Q: What does r2SCAN give for an O atom (bonded to 4 Zn; 2.78 Å from the defect) at an O vacancy holding one H (charge -1; as H on metal; the missing O was bonded to 1 In and 3 Zn; nearest metals Zn at 1.8 Å, Zn at 2.2 Å, In at 2.3 Å, Zn at 2.5 Å and Zn at 3.1 Å) in amorphous ternary oxide containing indium and zinc in a mole ratio of 1 to 5 (remark: not checked against measurements; a learned potential made the glass; it may ionize in a larger cell; metals trap two of the electrons, and in HSE06 such forms are almost never as stable as charge +1; without the cell's charged background, about 0.2 eV higher per unit of positive charge; with the core hole its sign may differ)?
A: The initial-state chemical shift of the O 1s binding energy from its mean in the defect-free film is 0.20 eV and the initial-state oxygen 1s core-electron binding energy minus that of the same atom without the defect is -0.17 eV.

Q: What does ωB97X-D3(BJ) give for the activated complex through which IrF6 and SiCl4 exchange ligands in the gas phase to form IrClF5 and SiCl3F (quartet path, step 2 of 2)?
A: The r(Ir–F) of the scissile bond is 2.68 angstrom, the Mayer bond order of the Ir–F bond broken in the reaction is 0.07, the r(Si–Cl) of the scissile bond is 3.49 angstrom, the Mayer bond order of the Si–Cl bond broken in the reaction is 0.02, the Ir-Cl internuclear distance for the bond formed in going from reactants to products is 3.07 angstrom and the Mayer bond order (MBO) of the Ir–Cl bond created during the reaction is 0.18.

Task: estimate the r2SCAN result for Pca2₁ Hf0.5Zr0.5O2 with Sc on 6.25% and Ta on 6.25% of the cation sites (stress-free, one quasi-random Hf14Zr14Sc2Ta2O64 cell, single domain, axis 1 the long one and 3 along the polarization as counted from fluorite) (remark: not checked against measurements).
Answer: piezoelectric tensor component d33 -1.7 pm/V, piezoelectric tensor component d31 -4.5 pm/V, piezoelectric tensor component d32 -2.1 pm/V, piezoelectric tensor component d15 -4.0 pm/V, piezoelectric tensor component d24 7.5 pm/V and effective piezoelectric coefficient d33,f of a clamped film along c -3.54 pm/V

Q: What does a mean-field microkinetic model on optB88-vdW//rev-vdW-DF2 (worse than guessing on published processes) give for the thermal ALD recipe for Mo3Si on silicon-terminated Mo3Si(110) with the dosing order Mo(N(CH3)2)4–Si2Cl6–H2 (doses: 10 Pa for 2 s then 100 Pa for 10 s then 100 Pa for 10 s, with 5 s purges) (remark: this model missed its lab check; growth from the precursor alone may be false; the model has no sink for the precursor's carbon, so any that stays limits growth; saturation is unsure, as dense layers rebuild the surface; unlimited, CVD-like growth from an endless supply of gas, with solid C favoured; the precursor alone deposits more if its residues can form a compound; not yet steady)?
A: The net Mo GPC at 100 °C is 0.57 atoms/nm² and the net Si GPC at 100 °C is 0.14 atoms/nm².

Task: estimate the rev-vdW-DF2 result for Ti(CH3NCH2) adsorbed on the silicon-terminated (021) face of the C49 polymorph of TiSi2 (a axis shortest, b axis longest).
Answer: d_min(Ti–Si), adsorbate Ti to surface Si 2.54 angstrom, minimum Ti-Ti bond length between adsorbate and surface 2.84 angstrom, d_min(C–Si), adsorbate C to surface Si 1.94 angstrom, maximum C–H bond distance in the adsorbate 1.11 angstrom, Ti–N bond distance in the adsorbate 1.92 angstrom and maximum C–N bond distance in the adsorbate 1.46 angstrom

Task: estimate the CCSD(T)//PBE0-D3(BJ) result for the gas-phase reaction AlMe2(OSiMe3) → AlMe2 + OSiMe3 (remark: not checked against measurements).
Answer: BDE at 298 K 578.2 kJ/mol

Q: What does PBEsol give for F at the Σ3 (112)[1-10] symmetric tilt grain boundary in fcc Rh (one solute atom per 0.71 nm²) (remark: only its sign in r2SCAN was checked against measurements)?
A: The effect of solute on work of separation, per solute atom, Rice-Wang (positive = cohesion-enhancing, negative = embrittling), ground-state solute site on either fracture surface is -3.51 eV.

Q: What does transition-state theory on r²SCAN+rVV10 give for the reaction [CHO2]* + HfCl4 → Cl* + [CHO2]HfCl3 at a full inhibitor layer of HCOOH (bound by HCOOH + NH2* → CHO2* + NH3; 4.3 per nm²) on amorphous Si3N4 with 4.3 NH2 and 4.3 NH per nm² (1.16 nm² cell, gas at 10 Pa) (remark: not checked against measurements; its edge-sharing tetrahedra may be unusually reactive; one patch of a glass that a learned potential made; the slab has a lower form; with estimated vibrations)?
A: The log10 of the site-normalized net reaction rate in s⁻¹ at 150 °C, with competing channels neglected is -14.7, the log10 of the site-normalized net reaction rate in s⁻¹ at 250 °C, with competing channels neglected is -9.6 and the log10 of the site-normalized net reaction rate in s⁻¹ at 350 °C, with competing channels neglected is -6.3.

Q: What does rev-vdW-DF2//r²SCAN+rVV10 give for the reaction Mg(C5H5)2(g) → MgC5H5* + C5H5* (dissociative adsorption; MgC5H5 goes to the N atom and C5H5 to the Ga atom) at two top atoms that surface each other across a trough (bare Ga and bare N) on GaN(10-10) clean surface (1.32 nm² cell) (remark: r2SCAN+rVV10 missed its lab check on barriers; a higher saddle may lie on the way; a lower path may exist; crowded by its periodic images; the saddle covers only a later part of the step)?
A: The Ea from the start of the path is 0.40 eV, the transition state energy with respect to the isolated reactants is -2.07 eV and the backward reaction barrier is 0.16 eV.

Task: estimate the HSE06 on r²SCAN+rVV10 geometries result for polar orthorhombic (Pca21) Hf0.5Zr0.5O2 with Ce on 6.25% of the cation sites ((001) film at 0% biaxial strain, one quasi-random Hf15Zr15Ce2O64 cell, uniform polarization reversal with the polar and spacer layers swapping roles).
Answer: theoretical band gap (at the transition state) 4.21 eV

Q: What does RPBE ΔSCF on r²SCAN+rVV10 geometries give for an O atom (bonded to C, and to 2 Mo of the surface; one of 2 alike) of intact adsorbed tricarbonyl(2,3-dimethylbutadiene)ruthenium on clean (110) surface of molybdenum (coverage 0.89 per nm²) (remark: its lab check passed, but had no case like this; at best metastable, as a reacted form is lower)?
A: The binding energy of the O 1s photoemission line (zero at the Fermi level, calibrated using one measured line) is 531.36 eV.

Q: What does r2SCAN give for an H atom (neighbours Ga at 1.67 Å (which has 4 O), In at 2.34 Å (5 O); nearest O at 2.46 and 2.48 Å) at interstitial H (charge -1; as H on metal; nearest metals Ga at 1.7 Å, In at 2.3 Å, Ga at 2.5 Å, Ga at 2.6 Å and Zn at 3.1 Å) in melt-quenched amorphous InGaZnO4 (quench rate 270 K/ps) (remark: such values missed their lab check, which had only other elements; a learned potential made the glass; usually not the lowest form at this charge)?
A: The ²H C_Q is 0.059 MHz and the asymmetry parameter η of the electric field gradient tensor is 0.20.

Q: What does r2SCAN give for interstitial C in ZrSi in Cmcm (remark: not checked against measurements)?
A: The formation energy relative to the most stable C site in the extreme Zr-rich limit, where a native defect has zero formation energy is 2.02 eV, the formation energy relative to the most stable C site in the extreme Si-rich limit, where a native defect has zero formation energy is 0.00 eV and the ΔEf relative to the most stable C site (midpoint chemical potentials) is 0.07 eV.

Task: estimate the RPBE ΔSCF on r²SCAN+rVV10 geometries result for a surface Ru atom (bonded to 9 Ru, and to Hf of the adsorbate; level with the adsorbate-free surface's top heavy atom) beside intact adsorbed HfCp2Cl2 on clean (0001) surface of ruthenium (coverage 0.99 per nm²) (remark: its lab check passed, but had no case like this; at best metastable, as a reacted form is lower).
Answer: binding energy of the Ru 3d5/2 photoemission line (zero at the Fermi level, calibrated using one measured line) 279.46 eV and Ru 3d5/2 binding energy shift relative to the substrate peak -0.54 eV

Q: What does PBEsol on HSE06 geometries give for an interstitial Ru atom in m-hafnium dioxide (charge -1, spin 1/2, about C1 symmetry, nucleus: O with 3 Hf at 2.03 to 2.12 Å, 2.85 Å from the atom with the most spin) (remark: this charge is never the stable one)?
A: The Fermi contact hyperfine coupling a_iso of ¹⁷O is -15.8 MHz, the uniaxial hyperfine constant b of the oxygen-17 nucleus (A∥ = a + 2b) is -6.85 MHz, the oxygen-17 quadrupole coupling constant (QCC) is -0.48 MHz and the atomic spin population (Voronoi partitioning) is 0.055 electrons.

Q: What does HSE06 ΔSCF on r²SCAN geometries give for a Zn atom (with a share of the trapped electrons; neighbours O at 1.94, 1.96 and 2.03 Å; nearest metal In at 2.64 Å; 2.23 Å from the defect) at an O vacancy (charge 0; the missing O was bonded to 2 In and 2 Zn; nearest metals In at 1.4 Å, Zn at 2.2 Å, Zn at 2.6 Å, Zn at 2.6 Å and In at 2.7 Å) in amorphous phase of In-Ga-Zn-O with 5:1:6 cation stoichiometry (remark: not checked against measurements; a learned potential made the glass)?
A: The core-electron binding energy shift ΔCEBE of Zn 2p from the Zn mean in the defect-free film is 0.10 eV.